Crystal, Symmetry, Case, Functional, Remark, Result
Al(111) (clean), -, "band of the antisymmetric N-C stretch of CH3 bonded to N (one mode per cell) at the reacting site after the step SiMe3(NMe2) → SiMe3* + NMe2*, 1.1 nm² surface cell", rev-vdW-DF2, such values missed their lab check in r2SCAN+rVV10; the product may have lower forms, harmonic frequency ω 1143 cm^-1
product complex of the gas-phase ligand exchange MoO2(acac)2 + SiH(CH3)3 → MoH(O)2(acac) + Si(CH3)3(OC(CH3)(CHC(CH3)(O))), -, singlet; acac: acetylacetonate, ωB97M-V//ωB97X-D3(BJ), not checked against measurements, enthalpy change from the free reactants at 298 K -11.3 kJ mol⁻¹
perovskite BaZrO3 with 2 Nb substituting for Zr and 1 Ba vacancy per 8 formula units, -, "lowest-energy config. found, stress = 0, SG R-3m, pseudocubic a ≤ b ≤ c", DFT-PBEsol, not checked against measurements, unit-cell edge length a 4.137 angstrom; lattice parameter b 4.137 angstrom; cell length c 4.137 angstrom; formula-unit volume 70.83 Å³; mean octahedron–anion–octahedron bond angle 174.8 deg; maximum lattice angle deviation from 90° 0.2 deg
zinc-blende ZnSe, F-43m, "Gd on Zn's site, with the pure elements as reservoirs", r2SCAN with HSE06 band edges, the guest's 4f shell is frozen; not checked against measurements, formation energy with the Fermi level at midgap -1.77 eV; defect charge state q (EF at midgap) 1 e
Ir(111) (clean), -, "band of the twist of CH2 bonded to C and Ir (mixed with the wag of CH2 bonded to C and Ir; wag of CH2 bonded to two C; one mode per cell) at the reacting site after the step Ru(EtCp)2 → C14H17Ru* + H* (Ru(EtCp)2 dissociates at a C-H bond of an ethyl's CH3), 1.0 nm² surface cell", r2SCAN+rVV10, not checked against measurements; the product may have lower forms, out-of-plane IR intensity per cell 0.4 km/mol
interstitial H near the pseudomorphic Al0.5Ga0.5N/GaN(0001) interface, -, "2.6 Å into the Al0.5Ga0.5N from interface 2, the N face, (000-1), of GaN against Al0.5Ga0.5N, bonded to 1 Ga + 1 N at charge +1, bonded to 1 Al + 2 Ga at charge -1", DFT-r2SCAN, one site in one model; shallow levels aren't counted, energetically favoured charge state with EF at the top of the GaN valence band 1 e; stable defect charge state at EF = EC of GaN -1 e
cubic AlSb, F-43m, "Ta atom occupying an Al lattice site (Ta(Al)), neutral defect with 2 unpaired electrons", r2SCAN + T-matrix and Boltzmann transport, this method missed its lab check; leaves out scattering by the defect's spin or reorientation, number density of defects degrading the 300 K lattice thermal conductivity by 10% 3.3e+18 cm⁻³; number density of defects degrading the 300 K lattice thermal conductivity by 50% 4.8e+19 cm⁻³
pristine RuAl(110), -, "ordered monolayer of the phosphonic acid C8H19O3P (R-PO(OH)2 → RPO3* + H2, R = octyl), coverage 3.99 molecules nm⁻², 1 per surface cell", BEEF-vdW on rev-vdW-DF2 geometries, this kind of calculation missed its lab check; r2SCAN+rVV10's magnetism here may be an artefact; such changes were mostly too negative, work-function modification Δϕ due to the coating -1.17 eV
uncovered (10-10) face of ZnO in the wurtzite structure, -, "reaction InMe3 → InMe2* + Me* (dissociative adsorption), 1.34 nm² supercell", transition-state theory on RPBE//r2SCAN+rVV10, r2SCAN+rVV10 missed its lab check on barriers; a lower path may exist, "log10[k(100 °C)/s⁻¹], starting from the adsorbed state 1.0; log10[k(200 °C)/s⁻¹], starting from the adsorbed state 3.3; log10[k(300 °C)/s⁻¹], starting from the adsorbed state 4.9; log10[k(400 °C)/s⁻¹], starting from the adsorbed state 5.9"
a-In–Ga–Zn–O with cation ratio In:Ga:Zn = 10:1:1, -, "Ga atom (neighbours O at 1.80, 1.83 and 1.87 Å; H at 1.64 Å; nearest metal Zn at 3.12 Å; 1.64 Å from the defect) at an O vacancy holding one H (charge +1; as H on metal; the missing O was bonded to 3 In and 1 Ga; nearest metals Ga at 1.9 Å, In at 2.3 Å, In at 2.5 Å, In at 2.8 Å and In at 3.5 Å)", HSE06 ΔSCF on r2SCAN geometries, "not checked against measurements; a learned potential made the glass; without the cell's charged background, about 0.2 eV higher per unit of positive charge", core-electron binding energy shift ΔCEBE of Ga 2p from the Ga mean in the defect-free film 0.32 eV
beta-Ga2O3, C2/m, "defect pair of a Be atom occupying a Ga lattice site and an O vacancy defect (Be(Ga)–Vac(O)), q = +1, sites: O (3 Ga at 1.84–1.94 Å) and Ga (4 O at 1.84–1.87 Å)", DFT-r2SCAN, such values missed their lab check, "initial-state O 1s core-level shift (CLS) in binding energy vs. pristine bulk, mean over 2 atoms 1.9 Å from the defect centre -0.05 eV; initial-state O 1s core-level shift ΔEB with respect to the perfect crystal for the atom at 2.2 Å from the defect centre -0.20 eV; initial-state O 1s core-level shift (CLS) in binding energy vs. pristine bulk, mean over 2 atoms 3.1 Å from the defect centre 0.61 eV; initial-state O 1s core-level shift ΔEB with respect to the perfect crystal for the atom at 3.7 Å from the defect centre 0.92 eV; initial-state O 1s core-level shift (CLS) in binding energy vs. pristine bulk, mean over 2 atoms 3.8 Å from the defect centre 0.55 eV; initial-state O 1s core-level shift ΔEB with respect to the perfect crystal for the atom at 3.9 Å from the defect centre 0.26 eV"
amorphous oxide of In and Ga in the atomic ratio 1:1, -, "Ga atom (bonded to 4 O; 3.97 Å from the defect) at interstitial H (charge -1; as H on metal; nearest metals Ga at 1.5 Å, In at 2.0 Å, In at 2.8 Å, Ga at 3.1 Å and In at 3.5 Å)", LAK on r2SCAN geometries, such values missed their lab check; a learned potential made the glass; usually not the lowest form at this charge, NQCC C_Q for Ga-71 25.8 MHz
substitutional Ag on the Cu sublattice at the (211) twin boundary in θ-CuAl2, -, "solute on the Cu site 0.7 Å away from the interface plane, boundary area of 0.74 nm² per solute atom", DFT-r2SCAN, not checked against measurements, segregation energy from substitutional solution in the CuAl2 bulk (negative when the solute is bound) -0.17 eV
diamond-cubic Ge, -, "Li interstitial (Li(i)), experimental lattice constant, charge state +1, Td symmetry", DFT-r2SCAN, -, "Li–Ge separation averaged over 4 neighbours of the defect's lithium atom (64-site supercell, single-k-point sampling) 2.532 angstrom; net integrated spin magnetization 0 Bohr magnetons"
monoclinic HfO2, -, "defect pair of a Nb atom occupying a Hf lattice site and a native O interstitial (Nb(Hf)–O(i)), charge 0, spin 1/2, about C1 symmetry, nucleus: O with 3 Hf at 2.05 to 2.10 Å, 4.4 Å from the atom with the most spin", DFT-HSE06, this charge is never the stable one, oxygen-17 hyperfine interaction tensor eigenvalue closest to zero -2.10 MHz; ¹⁷O A-tensor eigenvalue of intermediate magnitude -2.23 MHz; principal component of A(¹⁷O) with the largest absolute value -11.0 MHz; core correction A1c to the ¹⁷O Fermi-contact hyperfine coupling 2.29 MHz
"CO adsorbed on chlorinated α-Al2O3(0001), with 5.1 terminal Cl and 5.1 bridging OH per nm²", -, "coverage 0.73 per nm², intact", HSE06-D3//r2SCAN+rVV10, not checked against measurements, "adsorption energy, negative when adsorption is favourable -0.27 eV"
4H-SiC, P63mc, "interstitial Si, 4H polytype, charge +1, spin 1/2, about C1 symmetry, nucleus: C with 4 Si at 1.82 to 1.89 Å, 3.71 Å from the atom with the most spin", DFT-HSE06, this charge is never the stable one; probably depends on the cell's size; sensitive to the k-mesh, "A_iso(¹³C) 42.8 MHz; dipolar part of the ¹³C hyperfine interaction, (A∥ − A_iso)/2 0.40 MHz; spin-up minus spin-down electron count in the atom's Voronoi cell 0.011 electrons; s-projected spin magnetization within the atom's PAW sphere 0.005 electrons; p contribution to the site's PAW-sphere spin magnetisation -0.002 electrons"
the reactant complex of the gas-phase protolysis YCl3 + CH3CH(CH3)OH → Y(CH3CH(CH3)O)Cl2 + HCl, -, singlet, ωB97M-V//ωB97X-D3(BJ), not checked against measurements, enthalpy change from the free reactants at 298 K -147.1 kJ mol⁻¹
interstitial H near the interface of HfO2 on In-terminated InP(001), -, "6.2 Å into the InP from interface 2, the lower cation-terminated (001) face of InP against HfO2, bonded to 1 P at charge +1, bonded to 1 In at charge -1, Fermi level at the VBM of InP, against H2 molecules", DFT-r2SCAN, one site in one model; its depth differs with its charge; not checked against measurements, ΔHf (q = +1) 0.25 eV; ΔHf (q = -1) 2.30 eV
amorphous oxide of In and Zn in the atomic ratio 2:1, -, metal with the most spin at an O vacancy holding one H (charge 0; with one electron trapped on metals), DFT-r2SCAN, not checked against measurements; a learned potential made the glass; this method's Ga and In couplings were 30 to 70% too small in two measured radicals; the isotropic part lacks core polarization; such forms are almost never the stable ones; most sites may ionize in a larger cell; some sites aren't minima in HSE06; some sites ionize in HSE06; some sites have a separate and much higher structure than the next lower charge's, "isotropic hyperfine coupling constant of ¹¹⁵In, mean over 11 sites where the atom is In 2700 MHz; ¹¹⁵In isotropic hyperfine constant A_iso (lowest of the 11 sites at which that atom is In) 943 MHz; highest ¹¹⁵In Fermi contact hyperfine coupling over 11 sites where the metal in question is In 4839 MHz; variation (1σ) of the isotropic hyperfine coupling constant of the ¹¹⁵In nucleus over 11 sites where that metal is In 1264 MHz; ⟨A_iso⟩ for ¹¹⁵In over the 3 sites bonded to 3 O 2704 MHz; ⟨A_iso⟩ for ¹¹⁵In over the 6 sites bonded to 4 O 2632 MHz"
bare (-111) surface of monoclinic ZrO2, -, "surface Zr atom (bonded to 6 O, and to C of the adsorbate; 0.9 Å below the adsorbate-free surface's top heavy atom) beside intact adsorbed GaEt3, coverage 0.75 × 10¹⁴ cm⁻²", PBEsol ΔSCF on r2SCAN+rVV10 geometries, "its lab check passed, but had no case like this; its calibration, in a metal, may not carry over; less sure for a transition metal in a compound", "EB(Zr 3d5/2) (adsorbate-free surface E_vac = 0, calibrated to one experimental line) 186.40 eV"
perovskite BaZrO3 with 2 Na for Ba and 1 O vacancy in 8 formula units, -, "lowest arrangement found, stress-free, space group Pmm2, pseudocubic axes a ≤ b ≤ c", DFT (LDA), the same calculation in PBEsol on the r2SCAN+rVV10 structure missed its lab check; its symmetry isn't settled, "ε∞,aa 4.69; relative permittivity at optical frequencies for E ∥ b 4.74; clamped-ion dielectric constant in the c direction 4.61"
Mo(110) (clean), -, "band of the torsion of CH3 bonded to three Mo (one mode per cell) at the reacting site after the step GaMe3 → GaMe2* + Me*, 1.1 nm² surface cell", DFT-PBEsol, not checked against measurements; the product may have lower forms, out-of-plane IR intensity per cell 0.0 km/mol
[Bi(C2H7O7P2)(H2O)7]2+ (solvent: water), -, "dodecahedral, singlet, ligand bound by 1 phosphoryl O, protonated at alcohol O and phosphoryl O ×3; ligand, in any protonation state: 1-hydroxyethane-1,1-diphosphonate", B3LYP-D4/C-PCM with no outer waters, -, bond length r(O-H) at the H bearing the most positive charge 0.975 angstrom; zero point energy EZP 763.0 kJ mol⁻¹; co-ordination number of the bismuth centre 8